DFT results

According to PBEsol, Ge2TeS3 (C2) (+1% uniaxial strain along [010]) has a threshold energy for strong absorption (10 per micrometer) of 2.058 eV, a reflectance (589 nm) of 33.73 %, a refractive index at 589 nm of 3.680, an imaginary part of the refractive index at 589 nm of 0.556, a refractive index at 193 nm of 1.962 and an imaginary part of the refractive index at 193 nm of 1.925.